DFT results

HISS predicts that an O vacancy occupied by two H in amorphous In-Ga-Zn oxide with In:Ga:Zn = 1:1:2 (averaged over sites) (remark: a learned potential made the glass; not checked against measurements; in r2SCAN it would probably ionise first at some sites) has a lowest elementary-step migration energy of metal-bound H to another metal, charge 0 of 1.03 eV, a lowest single-step E_a (2 M–H → H2, q = 0) of 1.47 eV and a lowest single-hop energy barrier to rearrangement of two cation-bound H into one cation-bound H and an OH group at net charge 0 of 1.32 eV.
DFT-LDA gives α-In2Se3-like monolayer In2S3 (biaxial strain of +4%, optimized from a polar starting geometry, lower metal four-coordinate and upper metal six-coordinate) (remark: not checked against measurements) an E_VBM − E_vac (top side) of -7.250 eV and a conduction band minimum relative to the top vacuum level of -6.372 eV.
CCSD(T)//PBE0-D3(BJ) predicts that the gas-phase reaction Li(NEtMe) → LiH + MeN=CHMe (remark: not checked against measurements; the saddle lies below the separated products) has a single-step barrier height in enthalpy at 298 K of 86.3 kJ mol⁻¹.
rev-vdW-DF2//r²SCAN+rVV10 gives adsorbed SiH2 on alpha-quartz SiO2(0001), 9.7 geminal SiOH/nm² (molecular adsorption, coverage 0.70 nm⁻²) (remark: the same calculation in r2SCAN+rVV10 missed its lab check) an E_ad (negative values indicate attraction to the surface) of -1.06 eV.
r²SCAN gives an O atom (bonded to 1 In and 2 Ga at 1.83 to 2.23 Å) in low-density amorphous InGaZnO4 (4.75 g/cm³) (quenched, defect-free, sample ID 6) (remark: such values missed their lab check; a learned potential made the glass) an oxygen-17 quadrupolar coupling C_Q of 5.57 MHz and a η (EFG) of 0.34.
GGA-PBEsol gives a tin substitutional on silicon neighboring a silicon vacancy (SnSi–VSi) in 4H-silicon carbide (lowest-energy structure on the migration pathway) (remark: a rival form or path lies close; the supercell may bias an open shell's anisotropy; not checked against measurements) a minimum principal component of the elastic dipole tensor, charge state -2, Fermi level at the valence band maximum (positive for expansion) of 12.0 eV, an intermediate principal value of the elastic dipole tensor (positive = expansive) for charge state -2, Fermi level at the VBM of 13.5 eV and a highest elastic dipole principal value for the defect with charge -2, Fermi level at the top of the valence band (expansion positive) of 25.4 eV.
r²SCAN+rVV10 gives 3-atom iridium cluster on the (111) surface of rhodium (no reaction with the surface) (remark: this method missed its lab check; the slab's magnetism may be an artefact) an energy of the heaped or upright form less the flat-lying form of 1.20 eV.
PBEsol + Landauer transport gives the 103° (2 -1 2)/(1 3 -4) asymmetric grain boundary in MnP-type RhSi (remark: the same calculation in r2SCAN missed its lab check on pure metals' clean boundaries; may not be converged) a specific resistance of 5.32 fΩ m², a mean probability of electron backscattering into the (2 -1 2) grain for incidence from that grain of 57.9 %, a mean probability of electron backscattering into the (1 3 -4) grain for incidence from that grain of 67.9 % and a Landauer–Büttiker conductance per unit area of 0.1182 ×10¹⁵ S/m².
r²SCAN + T-matrix gives an antimony substitutional on boron (SbB) in zinc-blende boron arsenide (charge state +2) (remark: not checked against measurements) a phonon frequency at the scattering resonance of 3.0 THz.
r²SCAN-D4//ωB97X-D3(BJ) gives the reaction AlCl3(AsH3)(g) → AlCl3(g) + AsH3(g) (remark: not checked against measurements) a BDE at 0 K of 0.63 eV.
r²SCAN predicts that Cl substituting for Al at the Σ3 (112)[1-10] symmetric tilt grain boundary in CsCl-type RhAl (one solute atom per 0.87 nm²) (remark: not checked against measurements) has a change in ideal work of separation per segregant atom, Rice-Wang thermodynamic model, segregant at its most favourable site on either fracture surface (negative if embrittling) of -4.04 eV, a solute-induced change in work of separation, with the solute at its most stable site on either fracture surface of -0.74 J/m2 and a ΔE_seg,surf vs substitutional site in bulk RhAl, most stable site on either fracture surface, negative if bound of -5.09 eV.
ωB97M-V with measured sublimation enthalpies gives the reaction MoO2Cl2(g) + 4 BH3(g) → Mo(s) + 2 BH2Cl(g) + 2 BH2OH(g) + H2(g) (remark: this method missed its lab check) an enthalpy change of the reaction at 298 K of -5.75 eV.
PBEsol on rescaled r²SCAN geometries (VASP) gives tellurium replacing silver at the intrinsic stacking fault on the (111) plane in elemental silver (space group Fm-3m) (remark: not checked against measurements) an E_seg at the site nearest the fault plane, negative for binding of -0.096 eV.
TASK on r²SCAN geometries predicts that As-doped 3C-SiC (F-43m) with 6.25% of the C sites substituted (3.0×10²¹ cm⁻³) (neutral dopants in a periodic supercell, undoped r2SCAN lattice parameters, without SOC) (remark: not checked against measurements) has a Fermi energy above the conduction band edge for jellium doping of the pure host to the same electron density of 1.040 eV.
r²SCAN predicts that the 13 O atoms (those within 4 Å of the defect) at an O vacancy holding one H (charge +1; as H on metal; the missing O was bonded to 2 In and 1 Ga; nearest metals Ga at 1.6 Å, In at 2.1 Å, In at 2.9 Å, In at 3.1 Å and Ga at 3.2 Å) in amorphous 4:2:3 indium-gallium-zinc oxide (remark: not checked against measurements; a learned potential made the glass; without the cell's charged background, about 0.2 eV higher per unit of positive charge) has a mean initial-state O 1s core-level shift (CLS) in binding energy vs. the same atoms without the defect of -0.11 eV.
PBEsol ΔSCF on r²SCAN+rVV10 geometries gives a Cl atom (bonded to Zr, and to Cu of the surface; one of 4 alike) of intact adsorbed ZrCl4 on bare (111)-oriented copper surface (surface coverage 1.14 nm⁻²) (remark: not checked against measurements) a Cl 2p3/2 binding energy shift relative to Cl bonded to Zr in gas-phase ZrCl4 (work function of the adsorbate-free surface added) of -2.63 eV.
r²SCAN+rVV10 + spin-orbit coupling predicts that S adatom on free-standing monolayer 2H-WSe2 (remark: the same atoms are lower as another defect; such values missed their lab check) has a (−/0) thermodynamic transition level above the valence band edge of 1.77 eV, a (−/0) thermodynamic transition level below the conduction band edge of -0.36 eV and a (0/-1) transition level referenced to vacuum of -3.32 eV.
r²SCAN-D4//ωB97X-D3(BJ) gives the gas-phase dissociative ionization e⁻ + Ru(dmae)2 → Ru(dmae)⁺ + dmae + 2 e⁻ (dmae: 2-dimethylaminoethoxo) (remark: not checked against measurements; a ground state's spin is unsure) a thermochemical onset at 0 K of 10.50 eV.
r²SCAN gives an O atom (bonded to 4 In at 2.10 to 2.61 Å) in amorphous In2O3 (defect-free, quenched sample 4) (remark: such values missed their lab check; a learned potential made the glass) an oxygen-17 quadrupolar coupling C_Q of -3.52 MHz and a η (EFG) of 0.63.
HSE06 on r²SCAN+rVV10 geometries predicts that a stack of MoS2, MoS2 and WS2 (bottom to top) in AbA BcB AbA stacking (stacking order: bottom → top, anions: uppercase, in-plane lattices: strained to match) (remark: not checked against measurements) has a valence band maximum at the Γ point with respect to the top-surface vacuum level of -5.722 eV, a VBM weight on layer 1 from the bottom of 13 %, a VBM weight on layer 2 from the bottom of 53 %, a VBM weight on layer 3 from the bottom of 34 %, an energy of the conduction band bottom at K with the top-side vacuum level set to zero of -4.197 eV and a projected weight of the lowest-energy conduction band state on layer 1 from the bottom of 100 %.
PBE0-D3(BJ) gives the gas-phase reaction SeCl(NEtMe) → SeCl + NEtMe an interatomic distance from selenium to the nitrogen atom of the leaving ligand in the reactant of 1.780 Å, a total bond order to the leaving ligand (Wiberg-Mayer analysis) of 1.09, an inverse compliance constant of the breaking bond of 342 N/m, a Bader charge of the leaving ligand in the reactant of -0.27 e and a D_e to unrelaxed fragments of 260 kJ mol⁻¹.
scalar-relativistic ωB97M-V predicts that the Cl–Tl pair (neutral atoms, isolated) (vs. E_cm, classical scattering on the repulsive part of V(r), lowest state found) (remark: not checked against measurements) has a σ_MT(E = 100 eV) of 4.51 Å², a σ_MT(E = 300 eV) of 2.77 Å², a σ_MT(E = 1000 eV) of 1.50 Å² and a σ_MT(E = 3000 eV) of 0.769 Å².
ωB97M-V//r²SCAN+rVV10 gives hexafluoroacetylacetone (enol) adsorbed on hydroxylated bixbyite Y2O3(111), with 3.1 bridging OH per nm² (molecular adsorption, coverage 0.52 nm⁻²) (remark: not checked against measurements; at best metastable, as a reacted form is lower in r2SCAN+rVV10) an E_ad (negative values indicate attraction to the surface) of -2.77 eV.
r²SCAN+rVV10 gives AlN(10-10), with one F on each top Al and one H on each top N, after replacing 6.5 N per nm² by 3 F each (0.93 nm² supercell) (remark: a rebuilt layer, which a real surface needn't reach) a mean Bader charge before modification of surface Al bonded to 1 F of the added atoms of 2.50 e, an average Bader charge on surface Al atoms with 1 added F, after surface modification of 2.52 e, an initial mean bond distance to back-bonded N neighbors, intact bonds, for surface Al that takes up 1 added F of 1.888 Å and a d_bb(Al–N), mean over intact back bonds, after modification, surface Al bonded to 1 added F of 1.860 Å.